First-principles data

Formula  Space group  Method  Result
CsAs4O6F  P6/mmm  vdW-DF3-opt2  density 4.02 g/cm³; energy above competing phases 52 meV/atom
LaRe4Al8  I4/mmm  r2SCAN meta-GGA  formation energy -0.38 eV/atom